First-principles data

When a S-for-N substitution in wurtzite aluminum nitride (in the q = +1 charge state) is calculated with HSE06, the distance from S to Al (the 3 nearest Al) is 2.19 Å, the stretching force constant between S and Al (the 3 nearest Al) is 10.4 eV/Å², the distance from S to Al (the 4th nearest Al) is 2.25 Å and the stretching force constant between S and Al (the 4th nearest Al) is 7.1 eV/Å².